Zr<sub>5</sub>ZnSn<sub>3</sub> (No. 193), Al<sub>Zn</sub>, on 1 of 4 sublattice sites
functional: HSE
density of states N(E) averaged over approximately E<sub>F</sub> ± 0.4 eV: 0.550 states/eV per atom